First-principles data

When the product complex of the gas-phase ligand exchange IrCl(CO)3 + Al(C2H5)3 → Ir(C2H5)(CO)3 + Al(C2H5)2Cl (singlet) is calculated with ωB97X-D3(BJ), the scissile Ir–Cl bond distance is 3.62 Å, the Mayer bond index of the Ir-Cl bond that the reaction cleaves is 0.03, the scissile Al–C bond distance is 3.59 Å, the Mayer bond index of the Al-C bond that the reaction cleaves is 0.00, the separation of the iridium and carbon atoms between which the reaction forms a bond is 2.13 Å and the Mayer bond order of the Ir–C bond formed in the reaction is 0.81.